With PET-OMat-S (machine-learned potential), we obtain for Mn₂FeCuSb₂ in R3m a minimum optical phonon frequency ω_min at the Γ point (imaginary modes negative) of 75.57 1/cm.
Calculations on In₄P₂AsSb in P4̄m2 (at 2 gigapascals) with PBEsol yield a volume change of -3.227 %.
Calculations on cubic perovskite strontium hafnate with GW (G0W0 from LDA) yield a computed energy gap of 5.9 eV. Measurements on it find a band gap of 6.1 eV (cubic perovskite).
Calculations on GaAlP₂ in R3m (uniaxial strain ∥ [11̄00]: +3%) with PBE yield an average lateral strain of -0.662 %.